The (10-10) surface of Hf6PdGa2 (space group P-62m) (6.7 Å film) was studied in GGA-PBEsol, where its average DOS within approximately ±0.2 eV of the Fermi level equals 1.218 states/eV per atom.
Within HSE, a neutral gallium antisite on the indium site (Ga_{In}) (site 2 of 2) in As8Ga5In3 (space group Fmm2) (32 atoms per supercell, pure elements as reference) (remark: doubtful: it includes the strain energy of another functional's geometry) is found to have a formation energy E_f of -0.22 eV.
Within HSE12+SOC, a (110)-oriented surface of AgAuMgY (space group F-43m) (t_film = 4.9 Å) is found to have a work function of 3.27 eV.
Within PET-OMat-S (machine-learned potential), a zinc-for-silver substitution (Zn_{Ag}) in AgO5Se2 (space group P-1) (1 out of 4) (remark: doubtful: it includes the strain energy of another functional's geometry) is found to have a substitution energy of -2.42 eV.
Si substituting for P (site 2 of 5) in In5AlP5Sb (space group P3m1) (1 in 15) was studied in GGA-PBEsol (remark: doubtful: the moment doesn't fit the electron count, so bands are partly filled on this k-mesh), where its total spin moment per cell equals 0.526 μB and its largest atomic spin magnetic moment equals 0.045 μB.
Within GGA-PBEsol, a (010)-oriented surface of silver antimony telluride (space group C2/m) (t_film = 4.3 Å) is found to have a surface energy of 0.32 J m-2.
A copper-for-cobalt substitution (Cu_{Co}) in CoPb3Zr5 (space group P6_3/mcm) (1 out of 4) was studied in OFR2, where its average DOS within approximately ±0.4 eV of the Fermi level equals 0.873 states/eV per atom.
Within HSE, Cs3H5Zn (space group I4/mcm) is found to have a computed largest gap near E_F of 3.716 eV and a computed HOMO-LUMO gap of 3.716 eV.